First-principles data

Compound; Space group; Theory; a [Å]; Unit-cell parameter c [Å]; Crystallographic density Dx [g/cc]; Mean nearest-neighbour distance [Å]
rhombohedral Zn2HfSnO6; No. 146; HSE06; 5.313; 14.14; 7.550; 2.034